First-principles data

formula	space group	case	functional	remark	result
4H-silicon carbide	-	hydrogen–carbon complex (H_i–C_i), 4H polytype, charge +1, Cs symmetry, local vibrational mode: the highest of 6, mainly a stretch of C-H	r2SCAN	-	anharmonic fundamental frequency in the independent-mode approximation 2796 cm-1; anharmonic wavenumber of the first overtone 5434 cm-1; anharmonic fundamental frequency with H replaced by D 2078 cm-1; anharmonic H/D frequency ratio 1.346; percentage change in wavenumber from harmonic to anharmonic -5.3 %
alpha-SnO	P4/nmm	Y on Sn's site next to interstitial H, charge 0, C4v symmetry, local vibrational mode: the highest of 2, mainly a stretch of Y-H	r2SCAN	-	anharmonic fundamental frequency in the independent-mode approximation 1354 cm-1; anharmonic wavenumber of the first overtone 2696 cm-1; anharmonic fundamental frequency with H replaced by D 967 cm-1; anharmonic H/D frequency ratio 1.401; percentage change in wavenumber from harmonic to anharmonic -0.9 %
alpha-quartz silica	-	hydrogen–carbon complex (H_i–C_Si), charge +1, C1 symmetry, local vibrational mode: the highest of 6, mainly a stretch of O-H	r2SCAN	-	anharmonic fundamental frequency in the independent-mode approximation 3512 cm-1; anharmonic wavenumber of the first overtone 6841 cm-1; anharmonic fundamental frequency with H replaced by D 2593 cm-1; anharmonic H/D frequency ratio 1.355; percentage change in wavenumber from harmonic to anharmonic -4.7 %
h-BN	P63/mmc	Mg on B's site next to interstitial H, at the measured lattice, charge 0, Cs symmetry, local vibrational mode: the only one, mainly a stretch of N-H	r2SCAN	-	anharmonic fundamental frequency in the independent-mode approximation 3192 cm-1; anharmonic wavenumber of the first overtone 6218 cm-1; anharmonic fundamental frequency with H replaced by D 2368 cm-1; anharmonic H/D frequency ratio 1.348; percentage change in wavenumber from harmonic to anharmonic -4.8 %
wurtzite gallium nitride	-	hydrogen–boron complex (H_i–B_Ga), charge +1, Cs symmetry, local vibrational mode: the highest of 13, mainly a stretch of N-H	r2SCAN	-	anharmonic fundamental frequency in the independent-mode approximation 3368 cm-1; anharmonic wavenumber of the first overtone 6592 cm-1; anharmonic fundamental frequency with H replaced by D 2482 cm-1; anharmonic H/D frequency ratio 1.357; percentage change in wavenumber from harmonic to anharmonic -4.2 %
HZO	Pc	hydrogen interstitial (H_i), polar orthorhombic phase, Hf and Zr in alternate (001) planes, charge +1, C1 symmetry, local vibrational mode: the highest of 3, mainly a stretch of O-H	r2SCAN	-	anharmonic fundamental frequency in the independent-mode approximation 3381 cm-1; anharmonic wavenumber of the first overtone 6567 cm-1; anharmonic fundamental frequency with H replaced by D 2497 cm-1; anharmonic H/D frequency ratio 1.354; percentage change in wavenumber from harmonic to anharmonic -5.2 %
diamond cubic Si	Fd-3m	vacancy of Si next to interstitial H, charge -1, C3v symmetry, local vibrational mode: the highest of 2, mainly a stretch of Si-H	r2SCAN	the ground state's spin is unsure	anharmonic fundamental frequency in the independent-mode approximation 2044 cm-1; anharmonic wavenumber of the first overtone 3978 cm-1; anharmonic fundamental frequency with H replaced by D 1491 cm-1; anharmonic H/D frequency ratio 1.371; percentage change in wavenumber from harmonic to anharmonic -4.8 %
2H-tungsten diselenide	P63/mmc	hydrogen–hydrogen complex (H_i–H_i), 2H polytype, at the measured lattice, charge 0, Ci but nearly C2h symmetry, local vibrational mode: the highest of 5, mainly a stretch of H-H	r2SCAN	-	anharmonic fundamental frequency in the independent-mode approximation 3873 cm-1; anharmonic wavenumber of the first overtone 7445 cm-1; anharmonic fundamental wavenumber with deuterium substituted for both hydrogen atoms 2801 cm-1; anharmonic H/D frequency ratio 1.383; percentage change in wavenumber from harmonic to anharmonic -6.8 %
β-gallium oxide	C2/m	hydrogen–carbon complex (H_i–C_O), charge +3, at a 3-fold site of O, C1 but nearly Cs symmetry, local vibrational mode: the highest of 5, mainly a stretch of C-H	r2SCAN	-	anharmonic fundamental frequency in the independent-mode approximation 2935 cm-1; anharmonic wavenumber of the first overtone 5746 cm-1; anharmonic fundamental frequency with H replaced by D 2179 cm-1; anharmonic H/D frequency ratio 1.347; percentage change in wavenumber from harmonic to anharmonic -4.1 %
baddeleyite (zirconia)	-	hydrogen–carbon complex (H_i–C_O), charge +3, at a 3-fold site of O, C1 symmetry, local vibrational mode: the highest of 5, mainly a stretch of C-H	r2SCAN	-	anharmonic fundamental frequency in the independent-mode approximation 2983 cm-1; anharmonic wavenumber of the first overtone 5846 cm-1; anharmonic fundamental frequency with H replaced by D 2211 cm-1; anharmonic H/D frequency ratio 1.350; percentage change in wavenumber from harmonic to anharmonic -3.9 %